Calculated properties

r²SCAN run on Cu2SiTeSe2 [Imm2] finished: ρ = 5.44 g cm⁻³, ΔE vs. competing phases = 25 meV per atom, cohesive energy = 3.57 eV per atom
r²SCAN run on La2Pd2O7 [Fd-3m] finished: ρ = 6.90 g cm⁻³, ΔE vs. competing phases = -33 meV per atom, cohesive energy = 5.29 eV per atom
r²SCAN run on SmMn6Sn6 [P6/mmm] finished: ρ = 7.63 g cm⁻³, ΔE vs. competing phases = 7 meV per atom, total DOS at the Fermi energy = 0.55 per eV per atom
r²SCAN run on gamma-Nb4N3 finished: ρ = 8.25 g cm⁻³, ΔE vs. competing phases = 79 meV per atom, cohesive energy = 6.85 eV per atom, total DOS at the Fermi energy = 0.35 per eV per atom; vs lab value: NbN0.75 (alloy, tetragonal, I4/mmm): density 8.32 g/cm³ (300 K, 42.9 at.% N)
r²SCAN+U run on RbCr3O8 [C2/m] finished: ρ = 3.28 g cm⁻³, ΔE vs. competing phases = -28 meV per atom
r²SCAN run on MoFe2B4 [Immm] finished: ρ = 7.11 g cm⁻³, ΔE vs. competing phases = 30 meV per atom, cohesive energy = 5.99 eV per atom, total DOS at the Fermi energy = 0.31 per eV per atom
r²SCAN run on PbFCl-type lanthanum fluoride sulfide finished: ρ = 5.50 g cm⁻³, ΔE vs. competing phases = -42 meV per atom, cohesive energy = 6.05 eV per atom; vs lab value: density 5.54 g/cm³ (tetragonal PbFCl type, 298 K, directly measured, not X-ray)
r²SCAN run on NiCr2Te4 [Fd-3m] finished: ρ = 6.56 g cm⁻³, ΔE vs. competing phases = 32 meV per atom, cohesive energy = 3.31 eV per atom, total DOS at the Fermi energy = 0.60 per eV per atom
vdW-DF3-opt2 run on CdI2-type rhodium ditelluride finished: ρ = 8.25 g cm⁻³, ΔE vs. competing phases = 27 meV per atom, total DOS at the Fermi energy = 0.56 per eV per atom; vs lab value: density 8.26 g/cm³ (X-ray density)
r²SCAN run on half-Heusler YPdSb finished: ρ = 7.41 g cm⁻³, ΔE vs. competing phases = -141 meV per atom, cohesive energy = 4.83 eV per atom
rev-vdW-DF2 run on ilmenite-type cadmium metagermanate finished: ρ = 6.70 g cm⁻³, ΔE vs. competing phases = 6 meV per atom; vs lab value: CdGeO3 (diopside type, C2/c): density 5.7 g/cm³ (direct density measurement)
r²SCAN+rVV10 run on Ga7Te10 [R32] finished: ρ = 5.48 g cm⁻³, ΔE vs. competing phases = -2 meV per atom, cohesive energy = 3.11 eV per atom
r²SCAN run on Ti3AlO [Cmcm] finished: ρ = 4.52 g cm⁻³, ΔE vs. competing phases = 2 meV per atom, cohesive energy = 5.48 eV per atom, total DOS at the Fermi energy = 0.57 per eV per atom
r²SCAN run on NaLaSe2 [R-3m] finished: ρ = 4.66 g cm⁻³, ΔE vs. competing phases = -61 meV per atom, cohesive energy = 4.55 eV per atom
r²SCAN run on BaCa2(AsO4)2 [R-3] finished: ρ = 4.68 g cm⁻³, ΔE vs. competing phases = 19 meV per atom, cohesive energy = 5.15 eV per atom
r²SCAN run on La4AgTe3 [Pm-3m] finished: ρ = 6.43 g cm⁻³, ΔE vs. competing phases = 53 meV per atom, cohesive energy = 4.57 eV per atom, total DOS at the Fermi energy = 0.77 per eV per atom
r²SCAN run on Ca2Cu2Si3 [Cmcm] finished: ρ = 3.87 g cm⁻³, ΔE vs. competing phases = 63 meV per atom, cohesive energy = 4.14 eV per atom, total DOS at the Fermi energy = 0.28 per eV per atom
r²SCAN+rVV10 run on YHfRh [P4/nmm] finished: ρ = 9.02 g cm⁻³, ΔE vs. competing phases = 51 meV per atom, cohesive energy = 6.22 eV per atom, total DOS at the Fermi energy = 1.18 per eV per atom
rev-vdW-DF2 run on Sc2InN [P63/mmc] finished: ρ = 5.34 g cm⁻³, ΔE vs. competing phases = 29 meV per atom, total DOS at the Fermi energy = 0.59 per eV per atom
r²SCAN+rVV10 run on Ga3AlP4 [I-42m] finished: ρ = 3.71 g cm⁻³, ΔE vs. competing phases = 3 meV per atom, cohesive energy = 3.95 eV per atom
r²SCAN run on SrMg2N2 [P-3m1] finished: ρ = 3.81 g cm⁻³, ΔE vs. competing phases = -29 meV per atom, cohesive energy = 3.84 eV per atom
r²SCAN+rVV10 run on NaCl-type lutetium bismuthide finished: ρ = 10.87 g cm⁻³, ΔE vs. competing phases = -300 meV per atom, cohesive energy = 4.50 eV per atom, total DOS at the Fermi energy = 0.11 per eV per atom
r²SCAN run on BaPdAs [P213] finished: ρ = 6.77 g cm⁻³, ΔE vs. competing phases = 5 meV per atom, cohesive energy = 4.07 eV per atom, total DOS at the Fermi energy = 0.28 per eV per atom
r²SCAN run on Y4RuIn3 [Im-3m] finished: ρ = 6.75 g cm⁻³, ΔE vs. competing phases = 90 meV per atom, cohesive energy = 4.24 eV per atom, total DOS at the Fermi energy = 0.78 per eV per atom